DFT results

formula, case, method, remark, harmonic Gibbs free energy of adsorption at 10 Pa and 200 °C [eV], harmonic Gibbs free energy of adsorption at 10 Pa and 300 °C [eV], harmonic Gibbs free energy of adsorption at 10 Pa and 400 °C [eV]
MoO₂F₂ on Mo(111), -, r2SCAN+rVV10//rev-vdW-DF2, the same calculation in rev-vdW-DF2 missed its lab check on binding energies, -4.76, -4.47, -4.18
CF₂O on Ir(211), -, r2SCAN+rVV10//rev-vdW-DF2, the same calculation in rev-vdW-DF2 missed its lab check on binding energies, -0.08, 0.18, 0.43
CH₃C(CH₃)NH on Rh(111), -, optB88-vdW//rev-vdW-DF2, the same calculation in rev-vdW-DF2 missed its lab check on binding energies, -0.19, 0.10, 0.39
HCN adsorbed on the (131) surface of C54-phase TiSi₂ with mixed Si/Ti termination (lattice parameters a < b < c), -, optB88-vdW//rev-vdW-DF2, the same calculation in rev-vdW-DF2 missed its lab check on binding energies; the surface itself rearranges, -0.85, -0.59, -0.33
MoO2Br2 adsorbed on Si-terminated tetragonal MoSi2(112), -, r2SCAN+rVV10//rev-vdW-DF2, "the same calculation in rev-vdW-DF2 missed its lab check on binding energies; some starts fell apart, so it may be short-lived", -1.90, -1.62, -1.33
SiH4 adsorbed on W(110), -, r2SCAN+rVV10//rev-vdW-DF2, the same calculation in rev-vdW-DF2 missed its lab check on binding energies, -2.05, -1.81, -1.57
Hacac adsorbed on Al-terminated θ-CuAl2(001), Hacac: acetylacetone (enol), optB88-vdW//rev-vdW-DF2, the same calculation in rev-vdW-DF2 missed its lab check on binding energies, -0.66, -0.35, -0.05
MoH2Cp2 adsorbed on Si-terminated Mo5Si3(110), -, r2SCAN+rVV10//rev-vdW-DF2, the same calculation in rev-vdW-DF2 missed its lab check on binding energies, -0.33, -0.05, 0.23